We ran r²SCANh on NaYIn<sub>2</sub>I<sub>6</sub> (space group R3, no. 146) and found that its calculated energy band gap is 3.59 eV.